Simulation summary

When monoclinic NaScSnF6 (C2/c) is calculated with r²SCAN, the density is 3.55 g/cm³, the energy above competing phases is 59 meV/atom and the cohesive energy is 4.84 eV/atom. When ZrNiSn half-Heusler is calculated with PBE, the density is 7.67 g/cm³, the energy above competing phases is -176 meV/atom and the cohesive energy is 5.40 eV/atom. Experimentally, it has a density of 7.81 g/cm³ (MgAgAs type, X-ray density, X-ray powder diffraction). When monoclinic Y2RuIrGa2 (P21/m) is calculated with PBE, the density is 8.78 g/cm³, the cohesive energy is 5.32 eV/atom and the states at Fermi level is 0.73 per eV per atom. When monoclinic NaAgFe2Se4 (Cm) is calculated with r²SCAN+rVV10, the density is 4.57 g/cm³ and the cohesive energy is 3.54 eV/atom. When rhombohedral NiF3 (R-3) is calculated with r²SCAN+U, the density is 4.48 g/cm³ and the energy above competing phases is -97 meV/atom. When orthorhombic CaIn2Te4 (Cccm) is calculated with r²SCAN, the density is 5.31 g/cm³, the energy above competing phases is 36 meV/atom and the cohesive energy is 3.11 eV/atom. When orthorhombic AsPO4 (Pnma) is calculated with r²SCAN+rVV10, the density is 3.80 g/cm³, the energy above competing phases is -88 meV/atom and the cohesive energy is 4.92 eV/atom. We ran PBE on orthorhombic Cs3BAs2 (Immm) and found that its density is 3.70 g/cm³, its energy above competing phases is 13 meV/atom and its cohesive energy is 2.75 eV/atom. Experimentally, Cs3BAs2 (phase not stated) has a density of 3.929 g/cm³ (monoclinic, calculated from X-ray cell). When tetragonal RbFeO2 (I-42d) is calculated with r²SCAN, the density is 4.29 g/cm³, the energy above competing phases is 5 meV/atom and the cohesive energy is 4.56 eV/atom. We ran r²SCAN+rVV10 on herzenbergite (SnS) and found that its density is 5.10 g/cm³, its energy above competing phases is -87 meV/atom and its cohesive energy is 3.79 eV/atom. Experiment gives it a density of 5.2 g/cm³ (orthorhombic) and a cohesive energy of 682 kJ/mol (heats of formation). When tetragonal Rb3Mn2P2Cl (I4mm) is calculated with r²SCAN+rVV10, the density is 3.40 g/cm³, the energy above competing phases is 43 meV/atom and the cohesive energy is 3.25 eV/atom. When CsAgTe2 (P4/nmm) is calculated with r²SCAN, the density is 5.66 g/cm³, the energy above competing phases is 32 meV/atom, the cohesive energy is 2.63 eV/atom and the states at Fermi level is 0.44 per eV per atom. When orthorhombic ZrCrSi (Pnma) is calculated with r²SCAN, the density is 5.77 g/cm³, the energy above competing phases is 21 meV/atom, the cohesive energy is 5.25 eV/atom and the states at Fermi level is 0.58 per eV per atom. When LiCdBO3 (P-6) is calculated with r²SCAN, the density is 4.56 g/cm³, the energy above competing phases is -19 meV/atom and the cohesive energy is 5.04 eV/atom. When LiCdBO3 (P-6) is measured, the density is 4.5 g/cm³ (hexagonal, single crystal). We ran r²SCAN+U+rVV10 on orthorhombic CoMnO2 (Pna21) and found that its density is 4.85 g/cm³ and its energy above competing phases is 40 meV/atom. When orthorhombic Ni(CN)Cl (Immm) is calculated with r²SCAN, the density is 2.84 g/cm³, the energy above competing phases is 300 meV/atom and the cohesive energy is 4.70 eV/atom.